formula & case & functional & remark & result \\
\hline
CHNH$_{2}$* dissociation into NH$_{2}$* and CH* on Ru(10$\bar{1}$1) & - & RPBE//rev-vdW-DF2 & not checked against measurements & ΔE$_{rxn}$ (species adsorbed separately) -1.20 eV \\
gas-phase reaction Zr(vinyl)4 → ZrH(vinyl)3 + C2H2 & - & ωB97M(2)//PBE0-D3(BJ) & not checked against measurements & 298 K reaction enthalpy 165.6 kJ/mol \\
gaseous BMe3(NMe3) & name: trimethyl(trimethylamine)boron & ωB97M-V without VV10//ωB97X-D3(BJ) & not checked against measurements & isotropic static electronic polarizability 15.1 Å3 \\
the gas-phase protolysis MoO2Cl2 + HI → MoO2ClI + HCl & - & transition-state theory with Eckart tunneling on PBE0-D3(BJ)//ωB97X-D3(BJ) & the same calculation in ωB97M-V missed its lab check on rates & log10(k$_{∞}$/cm³ molecule⁻¹ s⁻¹) at 100 °C -20.2; log10(k$_{∞}$/cm³ molecule⁻¹ s⁻¹) at 200 °C -18.7; log10(k$_{∞}$/cm³ molecule⁻¹ s⁻¹) at 300 °C -17.7; log10(k$_{∞}$/cm³ molecule⁻¹ s⁻¹) at 400 °C -17.0 \\
gaseous SbH2I & name: dihydridoiodoantimony & binary-encounter-Bethe (BEB) theory on Hartree-Fock orbitals with an ωB97M-V threshold & not checked against measurements & total electron-impact ionization cross section at the peak 11.0 Å²; electron kinetic energy at the ionisation cross-section peak (E$_{peak}$) 52 eV \\
alpha-Al$_{2}$O$_{3}$ & Ir substitutional on Al (IrAl), in its lowest form at each charge & HSE & not checked against measurements & ε(+/0) − E$_{v}$ 2.38 eV; shift per unit pressure of the (+1/0) defect level measured from the valence band edge, E$_{T}$ − E$_{V}$ 1 meV/GPa; pressure dependence of the (+1/0) level depth below E$_{C}$, d(E$_{C}$ − E$_{T}$)/dP 51 meV/GPa \\
amorphous InGaZnO4 of low density (5.53 g/cm³) & O atom (neighbours Ga at 1.80 Å (which has 4 O), Zn at 1.99 Å (4 O), In at 2.17 Å (5 O)), defect-free, quenched sample 4, 1 eV broadening, energy scale calibrated to ZnO's measured peak & LAK with a full core hole on r²SCAN geometries & not checked against measurements; a learned potential made the glass & O K-edge absorption intensity at the top of peak 1 of 3 (as a cross section) 0.79 Mb; cross section at the 2nd of 3 maxima in the O K-edge NEXAFS 0.70 Mb; peak absorption cross section σ$_{peak}$ at the oxygen K edge (3rd peak out of 3) 0.76 Mb \\
Si dangling bond with two Ge back bonds and one O back bond near the interface between a HfO$_{2}$/SiO$_{2}$ stack and Si$_{0.75}$Ge$_{0.25}$(001) strained to the Si lattice constant & 0.4 Å into the Si0.75Ge0.25 from interface 4, the lower (001) face of Si0.75Ge0.25 against SiO2, total charge 0, reaction: Si• + NH3 → Si-NH2 + H & r²SCAN+rVV10 & one path at one site in one model; the bonds that change differ from those named; the end was held apart, and is no minimum; the released atom ends up bonded, not free; a doubtful saddle; no saddle lies above both ends; not checked against measurements & barrier height for the reverse reaction 0.00 eV \\